First-principles data

According to r2SCAN, intermetallic CaPd4 (I4/m, No. 87) has an electron occupation of the 4d subshell per palladium atom of 9.5 and an E_F-referenced center of mass of the occupied Pd 4d partial DOS of -2.21 eV.